Simulation summary

When the gas-phase reaction [LaI3]2 → 2 LaI3 is calculated with ωB97M-V//PBE0-D3(BJ) (remark: not checked against measurements), the heat of dissociation at 298 K is 203.8 kJ mol⁻¹, the G(products) − G(reactants) at 298 K and 1 bar is 147 kJ mol⁻¹, the G(products) − G(reactants) at 500 K and 1 bar is 105 kJ mol⁻¹ and the G(products) − G(reactants) at 700 K and 1 bar is 62 kJ mol⁻¹.

When the product complex of the gas-phase protolysis Ru(EtCp)2 + N2H4 → Ru(NH2NH)(EtCp) + EtCpH (singlet; EtCpH: 1-ethylcyclopentadiene) is calculated with ωB97M-V//ωB97X-D3(BJ) (remark: not checked against measurements), the enthalpy change from the free reactants at 298 K is 127.1 kJ mol⁻¹.